First-principles data

| compound | symmetry | functional | result |
|---|---|---|---|
| Ta2Co5B2P | P4/mbm | r2SCAN | ρ 11.03 g/cc; formation energy with respect to competing phases 110 meV per atom; crystal binding energy relative to isolated atoms 5.93 eV per atom; N(E_F) 0.36 per eV per atom |
| Gd2O2Te | I4/mmm | r2SCAN | ρ 7.95 g/cc; crystal binding energy relative to isolated atoms 6.39 eV per atom |